Compound; Space group; Functional; Result; measured
Y2PtSn; No. 123; r2SCAN+rVV10; "density 8.61 g/cm³; cohesive energy 5.55 eV/atom; states at Fermi level 0.407 per eV per atom"; -
ScMoO2; No. 15; r2SCAN+U; "density 5.14 g/cm³; energy above competing phases 277 meV/atom"; -
Ba2ZnF6; I4/mmm; DFT (r2SCAN); "density 5.56 g/cm³; energy above competing phases 4 meV/atom; cohesive energy 4.87 eV/atom"; -
Ca5Al2Bi6; No. 55; DFT (r2SCAN); "density 6.22 g/cm³; energy above competing phases -4 meV/atom; cohesive energy 3.16 eV/atom; states at Fermi level 0.18 per eV per atom"; -
Cu3AsO4; I-42m; DFT (r2SCAN); "density 5.72 g/cm³; energy above competing phases 158 meV/atom; cohesive energy 3.94 eV/atom"; -
2H-NbS2; P63/mmc; DFT (r2SCAN); "density 4.24 g/cm³; cohesive energy 5.33 eV/atom"; "density 4.41 g/cm³ (hexagonal); NbS2 (phase not stated): cohesive energy 5.68 eV per atom"
Mn5Ge; No. 65; revTPSS; "density 8.29 g/cm³; states at Fermi level 0.83 per eV per atom"; -
Fe7Al; Im-3m; DFT (r2SCAN); "density 7.28 g/cm³; energy above competing phases 6 meV/atom; cohesive energy 4.63 eV/atom; states at Fermi level 0.37 per eV per atom"; -
GaTiTaO6; No. 102; DFT (r2SCAN); "density 6.81 g/cm³; energy above competing phases 24 meV/atom; cohesive energy 6.49 eV/atom"; -
ScFe8Ga4; I4/mmm; DFT (r2SCAN); "density 7.21 g/cm³; energy above competing phases 88 meV/atom; cohesive energy 4.19 eV/atom; states at Fermi level 0.55 per eV per atom"; -
Ti2V3C4; No. 12; DFT (r2SCAN); "density 5.33 g/cm³; energy above competing phases 43 meV/atom; cohesive energy 6.73 eV/atom; states at Fermi level 0.42 per eV per atom"; -
EuMg2H6; No. 123; DFT (r2SCAN); "density 3.10 g/cm³; energy above competing phases -4 meV/atom; cohesive energy 2.60 eV/atom; states at Fermi level 0.01 per eV per atom"; -
Mg2CdZnS4; No. 31; r2SCAN+rVV10; "density 3.31 g/cm³; energy above competing phases 32 meV/atom; cohesive energy 3.63 eV/atom"; -
La2SnSe5; Pbam; r2SCAN+rVV10; "density 6.44 g/cm³; energy above competing phases -14 meV/atom; cohesive energy 4.85 eV/atom; states at Fermi level 0.05 per eV per atom"; La2SnSe5 (tetragonal): density 6.23 g/cm³
Ruddlesden-Popper Sr3Cr2O7; I4/mmm; DFT (r2SCAN); "density 5.46 g/cm³; energy above competing phases 8 meV/atom; cohesive energy 5.43 eV/atom; states at Fermi level 0.39 per eV per atom"; -
Mn6CoRu; C2/m; DFT (r2SCAN); "density 7.61 g/cm³; energy above competing phases 31 meV/atom; cohesive energy 3.93 eV/atom; states at Fermi level 0.41 per eV per atom"; -
LiVOF3; No. 4; r2SCAN+U; "density 3.12 g/cm³; energy above competing phases 12 meV/atom"; -
MgAl2SnN4; No. 121; DFT (r2SCAN); "density 4.37 g/cm³; energy above competing phases 60 meV/atom; cohesive energy 4.92 eV/atom"; -
Mg3NiO4; R-3m; r2SCAN+U; "density 4.39 g/cm³; energy above competing phases 12 meV/atom"; -
Rb3AlO3; C2/m; DFT (r2SCAN); "density 4.04 g/cm³; energy above competing phases -62 meV/atom; cohesive energy 4.16 eV/atom"; -
CuSn2As3; Cc; optB86b-vdW; "density 5.62 g/cm³; energy above competing phases 20 meV/atom; states at Fermi level 0.06 per eV per atom"; -
CeNiBi; No. 216; DFT (r2SCAN); "density 9.32 g/cm³; energy above competing phases 71 meV/atom; cohesive energy 4.36 eV/atom"; -
Ag2ZnSnS4; No. 121; DFT (r2SCAN); "density 4.78 g/cm³; energy above competing phases 20 meV/atom; cohesive energy 3.27 eV/atom"; Ag2ZnSnS4 (pirquitasite, I-4): density 4.822 g/cm³ (X-ray density, natural mineral)
Ca2CdAs2; No. 8; r2SCAN+rVV10; "density 4.61 g/cm³; energy above competing phases -48 meV/atom; cohesive energy 3.50 eV/atom"; -
Te4O9; No. 148; DFT (r2SCAN); "density 5.75 g/cm³; energy above competing phases -5 meV/atom; cohesive energy 3.70 eV/atom"; density 5.9 g/cm³ (single crystal)
La2CuFeO6; No. 148; DFT (r2SCAN); "density 6.99 g/cm³; energy above competing phases -24 meV/atom; cohesive energy 5.90 eV/atom"; -
BaCu2O2; I41/amd; DFT (r2SCAN); "density 5.98 g/cm³; energy above competing phases -4 meV/atom; cohesive energy 4.60 eV/atom"; -
CaVSiO5; P21/c; r2SCAN+U; "density 3.66 g/cm³; energy above competing phases -7 meV/atom"; -
Th2Ni2Pd; No. 127; DFT (r2SCAN); "density 11.51 g/cm³; energy above competing phases -11 meV/atom; cohesive energy 5.63 eV/atom; states at Fermi level 0.55 per eV per atom"; -
Pd4InSi; No. 26; DFT (r2SCAN); "density 10.11 g/cm³; energy above competing phases 28 meV/atom; cohesive energy 4.51 eV/atom; states at Fermi level 0.22 per eV per atom"; -
V4GaC3; No. 194; DFT (r2SCAN); "density 6.22 g/cm³; energy above competing phases 0 meV/atom; cohesive energy 6.15 eV/atom; states at Fermi level 0.36 per eV per atom"; -
SrAl2O4; No. 4; DFT (r2SCAN); "density 3.56 g/cm³; energy above competing phases -7 meV/atom; cohesive energy 6.23 eV/atom"; -